Calculated properties

At the r2SCAN level, the Mössbauer hyperfine parameters of 197Au in La2AuAl6Ge4 [R-3m, #166] shows a quadrupole splitting (Au) of 0.63 mm/s, a field gradient Vzz (Au) of 5.98 ×10²¹ V/m² and a field gradient's asymmetry (Au) of 0.00.
According to r2SCAN, the Mössbauer hyperfine parameters of 193Ir in BaIrO3 [P63mc, #186] has a quadrupole splitting (Ir) of 4.04 mm/s, a field gradient Vzz (Ir) of 26.2 ×10²¹ V/m² and a field gradient's asymmetry (Ir) of 0.00.